Calculated properties

Sc-Ru-Rh-Sn compound Sc$_{4}$Ru$_{2}$RhSn (space group R-3m) by DFT (r2SCAN) → Bader partial charge averaged over Sc sites 1.51 e, Bader partial charge averaged over Ru sites -1.63 e, Bader partial charge averaged over Rh sites -1.68 e, Bader partial charge averaged over Sn sites -1.11 e